Computed values

freestanding (100)-oriented ZrO2 thin film 6 cation layers thick, cut from the ferroelectric orthorhombic Pca2_1 phase, polar axis c, with 1 × (3 O replaced by 2 N) on each face per 26 Å² cell; r2SCAN+rVV10 (remark: not checked against measurements); mean d(M–N_4c) on the lower-E_vac face: 2.14 Å; mean net Bader charge of N with 4 nearest-neighbor cations at the face with the lower E_vac: -1.66 e; mean d(M–O_2c) on the lower-E_vac face: 2.03 Å; mean net Bader charge of O with 2 nearest-neighbor cations at the face with the lower E_vac: -1.31 e; mean d(M–O_4c) on the lower-E_vac face: 2.24 Å; mean net Bader charge of O with 4 nearest-neighbor cations at the face with the lower E_vac: -1.38 e
free-standing (0001) film of 5 cation layers cut from layered hexagonal (P63/mmc) AlN, indexed on a 3.3 × 3.3 × 4.1 Å cell, bare; r2SCAN+rVV10 (remark: not checked against measurements); average bond length of 4-fold coordinated surface N: 1.95 Å; avg. Bader charge of surface N (CN = 4): -2.40 e
M-phase (P21/c) Hf0.5Zr0.5O2 (010) film with 6 layers of metal ions and vacuum on both sides, Hf and Zr in alternate planes, with 1 × (3 O replaced by 2 N) on each face per 27 Å² cell; r2SCAN+rVV10 (remark: not checked against measurements); avg. N bond length (N CN = 4, higher-E_vac side): 2.24 Å; avg. N Bader charge (bound to 4 cations, higher-E_vac face): -1.75 e; avg. O bond length (O CN = 2, higher-E_vac side): 1.96 Å; avg. O Bader charge (bound to 2 cations, higher-E_vac face): -1.24 e